1. Ca2PbSnO6 (P4/mmm): PBE ρ_calc 5.797 g/cc, average nearest-neighbour interatomic distance 2.217 Å, a-axis lattice constant 4.155 Å, c 8.331 Å, average Ca-site bond length (12 nearest neighbors) 2.941 Å